Calculated properties

r2SCAN+D4 run on Cd4HgS3Te2 [#8] (remark: doubtful) finished: directional harmonic mean hole mass ⟨1/mh*⟩⁻¹ = 0.216 m₀
PBEsol+D3(BJ) run on B2NP [#115] finished: directional harmonic mean hole mass ⟨1/mh*⟩⁻¹ = 0.309 m₀
LDA (VWN) run on KNa2P [Fm-3m] finished: directional harmonic mean hole mass ⟨1/mh*⟩⁻¹ = 0.266 m₀
r2SCAN run on SnPt2Se6 [#162] finished: directional harmonic mean hole mass ⟨1/mh*⟩⁻¹ = 0.788 m₀
LDA run on CoAsTe [#198] finished: directional harmonic mean hole mass ⟨1/mh*⟩⁻¹ = 0.333 m₀
vdW-DF2 run on Lu2Si2O7 [#14] (remark: doubtful) finished: directional harmonic mean hole mass ⟨1/mh*⟩⁻¹ = 1.958 m₀
HISS+SOC run on SnZn3S4 [P-43m] finished: directional harmonic mean hole mass ⟨1/mh*⟩⁻¹ = 0.783 m₀
r2SCAN+D3(BJ) run on BaSr5S3I6 [#8] finished: directional harmonic mean hole mass ⟨1/mh*⟩⁻¹ = 0.872 m₀, Sr2SI2–Ba2SI2 mixing energy (R-3m endmembers as reference) = 4.011 meV/atom
LDA run on WMo4S4Se6 [#8], nanosheet, 1 layer thick (remark: doubtful) finished: directional harmonic mean hole mass ⟨1/mh*⟩⁻¹ = 0.572 m₀
rVV10 run on Mg2MnCl6 [#12], nanosheet, thickness of 2 layers finished: directional harmonic mean hole mass ⟨1/mh*⟩⁻¹ = 1.552 m₀, maximum site-projected spin moment = 4.482 μ_B
LDA run on Zr2Sn3Se10 [#12] finished: directional harmonic mean hole mass ⟨1/mh*⟩⁻¹ = 0.370 m₀
BLYP run on Mg2Sn2GeO8 [#5] (remark: doubtful) finished: directional harmonic mean hole mass ⟨1/mh*⟩⁻¹ = 2.780 m₀